With DFT (r2SCAN), we obtain for BaPt2Ge (Pmmn, #59) an electric field gradient (EFG) V_zz at platinum nuclei of 30.5 ×10²¹ V/m² and a quadrupole asymmetry parameter for platinum of 0.15.